Simulation summary

DFT-HSE06 predicts that BaAgTaSe4 in P21/m has a theoretical minimum direct band gap of 2.46 eV, a theoretical E_gap with SO coupling of 2.35 eV and a theoretical min. direct gap (incl. SOC) of 2.41 eV.
DFT-HSE06 gives C16H20N6O8Zn in P-1 a theoretical minimum direct band gap of 3.17 eV and a theoretical E_gap with SO coupling of 3.11 eV.
DFT-HSE06 gives C16H23N3O5 in P1 a theoretical minimum direct band gap of 3.84 eV and a theoretical E_gap with SO coupling of 3.65 eV.
r²SCAN+rVV10 predicts that Tl3PaTe4 in Cmmm has a theoretical minimum direct band gap of 0.42 eV and a theoretical E_gap with SO coupling of 0.00 eV.
DFT-HSE06 gives Ca3CoN3 in P63/m a theoretical minimum direct band gap of 2.11 eV.
DFT-HSE06 predicts that KLaSe2 in P63/mmc has a theoretical minimum direct band gap of 3.33 eV and a theoretical E_gap with SO coupling of 2.91 eV.
r²SCAN+rVV10 gives Tl3ScSb2Se6 in C2/m a theoretical minimum direct band gap of 0.93 eV and a theoretical E_gap with SO coupling of 0.60 eV.
DFT-HSE06 gives K3DySi2O7 in P63/mcm (remark: 4f levels left out) a theoretical minimum direct band gap of 5.32 eV.
DFT-HSE06 gives lithium indium tungstate in C2/c a theoretical minimum direct band gap of 4.73 eV, a theoretical E_gap with SO coupling of 4.61 eV and a theoretical min. direct gap (incl. SOC) of 4.73 eV.
DFT-HSE06 predicts that AgGa2VO6 in C2/c has a theoretical minimum direct band gap of 3.74 eV and a theoretical E_gap with SO coupling of 3.71 eV.
DFT-HSE06 gives FeInGaO4 in Imma a theoretical minimum direct band gap of 1.24 eV.
r²SCAN+rVV10 gives Rb2Pb2Te2S in C2/m a theoretical minimum direct band gap of 1.36 eV and a theoretical E_gap with SO coupling of 0.71 eV.
GW (G₀W₀@r²SCAN) predicts that Ba3Tb2O5Cl2 in I4/mmm (remark: 4f levels left out) has a theoretical minimum direct band gap of 5.71 eV, a quasi-particle pole strength at the valence band top of 0.77 and a quasiparticle residue at the bottom of the conduction band of 0.84.
DFT-HSE06 gives Cu2ZnSiSeS3 in Cm a theoretical minimum direct band gap of 2.28 eV and a theoretical E_gap with SO coupling of 2.28 eV.
r²SCAN+U gives Sr2YCu2CoO7 in Ima2 a theoretical minimum direct band gap of 0.86 eV.
r²SCAN+U+rVV10 predicts that KCu2HfBr8 in P-1 has a theoretical minimum direct band gap of 0.39 eV and a theoretical E_gap with SO coupling of 0.29 eV.